DFT (r2SCAN) predicts that Al2Se2S [Cc] has an atomic volume of 24.4 Å3/atom.
hybrid DFT (HSE06) gives Pb3O4 [Pbam] a computed band gap E_g of 1.87 eV. In the lab, Pb3O4 (red lead, P42/mbc) shows a band gap of 2.14 eV.